DFT results

1. A15 V3Sb: PBEsol B0 191 GPa